Simulation summary

| Compound | System | Functional | Remark | Result |
|---|---|---|---|---|
| ruthenium (0001) bearing a complete H adlayer in the fcc positions | C atom (in C12H31MoN4, which has no bond to the surface; bonded to 3 H and C; one of 6 alike) of reacted Mo(NtBu)2(NMe2)2 (turned into C12H31MoN4 (with H from the slab, with no bond to the surface)), coverage = 0.63/nm2 | r²SCAN ΔSCF on r²SCAN+rVV10 geometries | not checked against measurements; other products may be lower | initial-state part of the C 1s shift (relative to C bonded to 3 H and C in gaseous Mo(NtBu)2(NMe2)2, after adding the adsorbate-free surface's work function) 1.89 eV |
| bare TiN(100) surface | C atom (in C6H18N3Zr; bonded to 3 H and N; one of 6 alike) of the adsorbed product of the step Zr(NMe2)4 → Zr(NMe2)3* + NMe2*, coverage = 0.86/nm2 | r²SCAN ΔSCF on r²SCAN+rVV10 geometries | not checked against measurements; the program warned about the relaxation's electronic state; the product may have lower forms | initial-state part of the C 1s shift (relative to C bonded to 3 H and N in gaseous Zr(NMe2)4, a mean over 8 such atoms, after adding the adsorbate-free surface's work function) 0.47 eV |
| bare Pd(111) surface | C atom (in C6H14NSi; bonded to H, N and 2 C; one of 2 alike) of reacted SiH3(NiPr2) (split into C6H14NSi (on Pd) and 3 × H (on Pd)), coverage = 0.95/nm2 | r²SCAN ΔSCF on r²SCAN+rVV10 geometries | not checked against measurements; other products may be lower | initial-state part of the C 1s shift (relative to C bonded to H, N and 2 C in gaseous SiH3(NiPr2), after adding the adsorbate-free surface's work function) 1.31 eV |
| AlN(10-10), with one OH on each top Al and one H on each top N | C atom (in C3H9Si; bonded to 3 H and Si; one of 3 alike) of the adsorbed product of the step O-H* + SiMe3(NMe2) → O-SiMe3* + HNMe2, coverage 1.08 per nm² | r²SCAN ΔSCF on r²SCAN+rVV10 geometries | not checked against measurements; the surface is metastable, as it has a lower form; the product may have lower forms | initial-state component of the C 1s chemical shift with respect to C with one Si and 3 H neighbours in N,N-dimethyltrimethylsilylamine vapour 0.04 eV |
| bare Ir(111) surface | C atom (in C8H20N2Si; bonded to 2 H, N and C; one of 4 alike) of reacted SiH2(NEt2)2 (split into C8H20N2Si (on Ir) and 2 × H (on Ir)), coverage = 0.63/nm2 | r²SCAN ΔSCF on r²SCAN+rVV10 geometries | not checked against measurements; other products may be lower | initial-state part of the C 1s shift (relative to C bonded to 2 H, N and C in gaseous SiH2(NEt2)2, after adding the adsorbate-free surface's work function) 1.80 eV |
| (2×1)-reconstructed Si(100) surface with each dimer atom capped by one F | C atom (in C4F5; bonded to 2 F and C; C-F 1.30 to 1.31 Å, C-C 1.34 Å) of reacted hexafluorobutadiene (split into C4F5 (on Si) and F (on Si)), coverage = 0.85/nm2 | r²SCAN ΔSCF on r²SCAN+rVV10 geometries | not checked against measurements; other products may be lower | initial-state contribution to the C 1s core-level shift relative to C bonded to 2 F and C in gas-phase C4F6 1.16 eV |